Computed values

With HISS, we obtain for BaMo2F8 in Immm (remark: not the ground state) a calculated widest gap in the density of states around E$_{F}$ of 4.771 eV, a calculated gap between the highest occupied and lowest unoccupied levels of 4.771 eV and a largest single-site spin moment (m$_{max}$) of 1.964 μB. Calculations on a neutral Te-on-Cd antisite in Mg2CdZnTe4 in R3m (32-atom cell) with AM05 yield a calculated widest gap in the density of states around E$_{F}$ of 0.348 eV and a calculated gap between the highest occupied and lowest unoccupied levels of 0.348 eV. With hybrid DFT (HSE06), we obtain for Cu$_{3}$VSe$_{2}$Te$_{2}$ in Cmm2 a calculated widest gap in the density of states around E$_{F}$ of 1.269 eV and a calculated gap between the highest occupied and lowest unoccupied levels of 1.269 eV. Calculations on Bi substituting for Cd in NaTlCdTe2 in C2/m (1 in 6) with hybrid DFT (HSE06) yield a calculated widest gap in the density of states around E$_{F}$ of 0.770 eV and a calculated gap between the highest occupied and lowest unoccupied levels of 0.000 eV. With hybrid DFT (HSE06), we obtain for Sb substituting for B in Mg3BN3 in P63/mmc (1 in 6) a calculated widest gap in the density of states around E$_{F}$ of 1.888 eV and a calculated gap between the highest occupied and lowest unoccupied levels of 1.888 eV. Calculations on Ga$_{5}$AlP$_{2}$Sb$_{4}$ in P1 with DFT-LDA yield a calculated widest gap in the density of states around E$_{F}$ of 0.425 eV and a calculated gap between the highest occupied and lowest unoccupied levels of 0.425 eV. Calculations on Sb substituting for Zn (site 1 of 2) in Sn3ZnO4 in Amm2 (1 in 4) with TM yield a calculated widest gap in the density of states around E$_{F}$ of 0.353 eV and a calculated gap between the highest occupied and lowest unoccupied levels of 0.000 eV. Calculations on the $\mathrm{Te_{S}}$ (q = 0) defect (site 1 of 3) in Zn$_{6}$S$_{3}$Se$_{2}$Te in Cm (cell size N$_{atoms}$ = 36) with r²SCAN+D3(BJ)-ATM yield a calculated widest gap in the density of states around E$_{F}$ of 1.614 eV and a calculated gap between the highest occupied and lowest unoccupied levels of 1.614 eV. Calculations on magnesium aluminium oxide spinel with DD-r²SCANH yield a calculated widest gap in the density of states around E$_{F}$ of 9.294 eV and a calculated gap between the highest occupied and lowest unoccupied levels of 9.294 eV. Calculations on the $\mathrm{Mg_{Ag}}$ defect in AgNCO in P2$_{1}$/m (1 out of 8) with HSE06+D3(BJ) yield a calculated widest gap in the density of states around E$_{F}$ of 2.889 eV and a calculated gap between the highest occupied and lowest unoccupied levels of 0.000 eV. Calculations on the $\mathrm{Va_{O}}$ (q = 0) defect (site 4 of 4) in gasparite-(La) (lanthanum orthoarsenate) (cell size N$_{atoms}$ = 24) with evGW0@r²SCAN (remark: doubtful: a single step from semilocal orbitals may not be sound here) yield a calculated widest gap in the density of states around E$_{F}$ of 7.542 eV and a calculated gap between the highest occupied and lowest unoccupied levels of 7.542 eV. Calculations on Ag$_{6}$SiSO$_{8}$ in I4$_{1}$/amd with hybrid DFT (HSE06) yield a calculated widest gap in the density of states around E$_{F}$ of 1.078 eV and a calculated gap between the highest occupied and lowest unoccupied levels of 0.904 eV.